Computed values

tetragonal HfZr2N3 [I4/mmm], (110) slab, 9.1 Å slab by DFT-PBEsol → workfunction 2.2 eV
hexagonal HfWN2 [P-6m2], neutral carbon interstitial, 36-atom supercell by BLYP → density of states N(E) averaged over approximately EF ± 0.4 eV 0.222 states/eV per atom
zinc-blende ZnO, neutral fluorine interstitial, 32-atom supercell by DFT-PBE → computed largest gap near EF 0.854 eV, computed highest occupied to lowest unoccupied eigenvalue gap 0.000 eV [measured: undoped ZnO (zinc blende, F-43m): band gap = 3.27 eV]
rhombohedral Pb2SeTe [R-3m] by PET-MAD-S 1.6 (machine-learned potential) → volume per atom 32 Å3/atom
trigonal In3AsSb2 [P3m1], (11-20) slab, 6.8 Å slab by DFT-PBEsol → mean nearest-neighbour (NN) spacing 2.730 angstrom, distance between the top and bottom atomic planes of the slab 5.208 angstrom, shortest nearest-neighbor distance 2.618 angstrom
Suzuki-type Na6CdCl8, neutral sodium interstitial, 30-atom supercell by DFT-PBEsol (remark: doubtful) → total spin moment ms of the cell 0.006 Bohr magnetons, largest single-site spin moment (m_max) 0.001 Bohr magnetons
TiCoGa5 [P4/mmm], neutral Co-on-Ga antisite (12-fold site), 28-atom cell, from the pure elements by DFT-PBEsol (remark: doubtful: it includes the strain energy of another functional's geometry) → ΔEf -0.6 eV
tetragonal In4SbAs3 [I-42m] by DFT-PBE → formation energy 0.0 eV atom⁻¹
monoclinic CoNiGeSi [P21], (100) slab, 13.7 Å slab by DFT-PBE → density of states N(E) averaged over approximately EF ± 0.2 eV 0.456 states/eV per atom
orthorhombic AlBN2 [Pmc21], (010) slab, 10.1 Å slab by PET-OMat-S (machine-learned potential) → surface energy γ 2.8 J m-2
rock-salt TiC [Fm-3m] by GFN1-xTB (tight binding) → bulk modulus B0 273 GPa [measured: bulk modulus = 240.1 GPa]
PtSSe, two-dimensional structure by DFT-PBEsol (remark: doubtful) → ionisation energy 6.3 eV
CsMnSb [P4/nmm], Bi substituting for Sb, 1 in 8 by DFT-HSE06 → computed largest gap near EF 1.396 eV, computed highest occupied to lowest unoccupied eigenvalue gap 1.396 eV, total spin moment ms of the cell 0.000 Bohr magnetons, largest single-site spin moment (m_max) 4.331 Bohr magnetons
MnP-type nickel monosilicide, (001) slab, 8.4 Å slab by DFT-r2SCAN → density of states N(E) averaged over approximately EF ± 0.2 eV 0.442 states/eV per atom
tetragonal In2PAs [P-4m2], neutral indium vacancy, 32-atom supercell by DFT-HSE06 (remark: doubtful) → total spin moment ms of the cell 3 Bohr magnetons
stannic oxide (SnO2), film with its surfaces parallel to the (100) planes, approximately 11 Å thick by DFT-HSE06 → ionisation energy 8.3 eV
monoclinic InGaAl2O6 [Cm], mercury substitutional on aluminum (6-fold site), 1 of 6 replaced by r2SCAN+D4 (remark: doubtful: it includes the strain energy of another functional's geometry) → substitution energy 8.6 eV
tetragonal HfZrGeSnO8 [I-4], neutral hydrogen interstitial, 24-atom supercell by DFT-PBEsol → largest host-atom relaxation distance 0.176 angstrom
B33 NiTi [Cmcm] by DFT-PBE → length of lattice vector a 2.923 angstrom, cell parameter along the b axis 9.401 angstrom, unit-cell edge length c 4.019 angstrom, crystal density 6.410 g/cc, mean nearest-neighbour (NN) spacing 2.544 angstrom, shortest nearest-neighbor distance 2.544 angstrom [measured: NiTi (austenite, Pm-3m): density = 6.45 g/cm³]
hexagonal PtPdSi [P-62m] by DFT-PBEsol → density of states N(E) averaged over approximately EF ± 0.4 eV 0.184 states/eV per atom
Hf2Zr2TeSe3S4, sheet by DFT-PBEsol → EA 5.2 eV
trigonal MoSTe [P-3m1], two-dimensional structure, 4 monolayers by DFT (LDA) → cleavage energy 0.2 J m-2
orthorhombic Pb3ZrTi2O9 [Cmm2], neutral zirconium on the titanium site, 30-atom supercell by DFT (LDA) → computed largest gap near EF 2.226 eV, computed highest occupied to lowest unoccupied eigenvalue gap 2.226 eV
tetragonal Zr2CN [P4/mmm], (110) slab, 11.5 Å slab by DFT-r2SCAN → DOS at the Fermi level 0.206 states/eV per atom